Simulation summary

Na₃Fe₃GeO₈ (P2/m) by SevenNet-l3i5 (machine-learned potential) -> Voigt–Reuss–Hill shear modulus 50.85 GPa, Hill Young's modulus EH 130.5 GPa, VRH Poisson's ratio 0.283, longitudinal sound speed in the polycrystalline material 6.351 km/s, transverse sound velocity vt of the polycrystalline aggregate 3.493 km/s, elastic-constant Debye temperature TD 511.9 K
Ge₂SbAsTe₅ (P3m1) by HSE06@PBE (remark: doubtful: the step to a band edge, which was taken from another method's bands, may not hold here) -> theoretical energy gap 0.30 eV
CoAlNi₂ (R3m) by PBE -> theoretical energy gap 0.00 eV
zinc-blende ZnSe (F-43m), -3% biaxial strain in the (001) plane by Stillinger-Weber (force field) -> strain energy 12.27 meV per atom, direction-averaged in-plane stress σip (positive for tension) -3.081 GPa